Computed values

Formula	Space group	System	Method	Remark	Result
hexagonal Tb₃WO₆(BO₃)	P6₃	terbium vacancy, in the growth that favours it most	r2SCAN with HSE06 band edges	further charges may be stable	formation energy with Fermi level in mid gap 3.82 eV
orthorhombic Hg₂ZnS₃	Cmc2₁	zinc-site nickel	r2SCAN with HSE06 band edges	further charges may be stable	zero phonon line (electron capture at charge +1) 0.87 eV; relaxation energy (electron capture at charge +1) 0.26 eV; mean phonon energy (electron capture at charge +1) 26 meV; lower bound on the Huang Rhys factor (electron capture at charge +1) 9.8; classical barrier to nonradiative capture (electron capture at charge +1) 0.36 eV; emission peak if radiative (electron capture at charge +1) 0.61 eV
monoclinic Ga₂O₃	-	carbon–gallium complex (C_O–Gaᵢ)	hybrid DFT (HSE06)	C_O–Ga_i(+6) may not be converged	binding energy (positive if they attract) (C_O(+3) + Ga_i(+3) → C_O–Ga_i(+6)) -1.57 eV
tetragonal NiPt₄ (110) surface	I4/m	half a layer of Ni termination above Pt	DFT (r2SCAN)	-	tensile surface stress averaged over directions 2.6 N/m
monoclinic ZrSe₃	P2₁/m	selenium-site fluorine, site 2e at 0.74 0.25 0.45, in the growth that favours it most	r2SCAN+rVV10 with HSE06 band edges	further charges may be stable	formation energy with Fermi level in mid gap 1.28 eV
Ge4Te3Se	R3m	Se on Te's site, in the growth that favours it most	r2SCAN+rVV10 with HSE06 band edges	-	formation energy with Fermi level in mid gap 0.21 eV
SrRuTaO6	P312	(10-11) surface, ending in O over O and Ru, from the bulk band edges	hybrid DFT (HSE06)	-	electron affinity 4.90 eV
monoclinic SiSe₂	P2₁/c	-	r2SCAN+rVV10	-	exfoliation energy 14.2 meV/Å²; exfoliation energy 60 meV/atom; layer ionisation energy 6.15 eV; layer electron affinity 3.19 eV
Al₁.₅Co₀.₅O₃	R-3c	random substitutional alloy	hybrid DFT (HSE06)	-	calculated band gap with spin-orbit coupling 4.27 eV
cubic ordered In₀.₇₅Al₀.₂₅Sb (210) surface	P-43m	Sb termination above 2 In and, on the other side, Sb termination above InAl	r2SCAN+rVV10	-	mean surface energy 0.73 J/m²; mean tensile surface stress averaged over directions 1.0 N/m
CaV1.5Cr0.5O4	P21/c	random alloy	r2SCAN+U	-	volume 10.5 Å³ per atom
NASICON-type SrZr₄(PO₄)₆	-	strontium-on-zirconium antisite defect, site 6c at 0 0 0.15, in the growth that favours it most	r2SCAN with HSE06 band edges	further charges may be stable	formation energy with Fermi level at valence band top (charge -1) 5.25 eV; formation energy with Fermi level at valence band top (charge -2) 7.54 eV